a Ru₂ScSb(111) slab in Fm3̄m was studied in PBEsol, where its work function equals 3.13 eV.
Zr₄Hf₃ThTeS₂₃ in Pm (carriers: holes) was studied in HSE06, where its hole mass in HSE06, in the lightest direction equals 0.19 mₑ, its assured density-of-states mass of the holes in HSE06 equals 1.33 mₑ, its complexity factor of the holes in HSE06 equals 3.9, its assured complexity factor of the holes in HSE06 equals 3.9 and its least vertical distance from the holes' band to the next, near its edge, in HSE06 equals 0.82 eV.
Within r²SCAN+rVV10, Hf3Sn5S12 in R-3m is found to have a magnetic moment of 0.00 μB/atom.
Within r²SCAN, IrZr₅Sb₃ in P6₃/mcm is found to have a formation energy of -0.84 eV/atom.
When Mo3C2 (complex hexagonal, P63/mmc) is measured, the superconducting temperature is 9 K (transition midpoint, quenched, sensitive to quench severity). Mo3C2 in C2/m was studied in anisotropic Eliashberg theory in r²SCAN, where its superconducting temperature by anisotropic Eliashberg theory in r2SCAN equals 21.1 K.
Within PBEsol, a Ru₂NbTi(102) slab in P4/mmm is found to have a work function of 4.54 eV.
Within r²SCAN, a Heusler GaFeCo₂(331) slab is found to have a work function of 4.39 eV.
ordered Sr₀.₅Ca₀.₅NiH₃ in P4/mmm was studied in r²SCAN, where its shear modulus equals 55 GPa and its Young's modulus equals 138 GPa.
Pd₂MgCaSr in Pnma was studied in r²SCAN, where its density equals 4.96 g/cm³, its energy above competing phases equals 84 meV/atom, its cohesive energy equals 3.29 eV/atom and its states at Fermi level equals 0.43 per eV per atom.
Within r²SCAN, Ba₂SiAs₄ in I4̄2d (temperature: 300) is found to have a lattice thermal conductivity in its best direction at 300 K by the Boltzmann equation in r2SCAN of 1.27 W/(m K), a mean lattice thermal conductivity with one isotope of each element at 300 K by the Boltzmann equation in r2SCAN of 1.22 W/(m K), a share of the heat-carrying phonons' scattering that is by four-phonon collisions at 300 K by the Boltzmann equation in r2SCAN of 7.0 %, a free path beyond which half of the heat is carried at 300 K by the Boltzmann equation in r2SCAN of 24.0 nm, a lattice thermal conductivity along a at 300 K by the Boltzmann equation in r2SCAN of 1.27 W/(m K) and a lattice thermal conductivity along b at 300 K by the Boltzmann equation in r2SCAN of 1.27 W/(m K).
CuCrS2 in R-3m was studied in r²SCAN+DMFT at 600 K with no U on the anions, paramagnetic, at long wavelengths, where its long-wave refractive index by DMFT equals 3.21.
Sn₂La₂O₇ pyrochlore (wavelength: 193, thickness: 2000, diameter: 50, bias: 3, gap: HSE06, bands: semilocal) was studied in AMSET (on r²SCAN's bands), where its mobility of electrons in the photodiode equals 83.7 cm²/(V s) and its mobility of holes in the photodiode equals 7.4 cm²/(V s).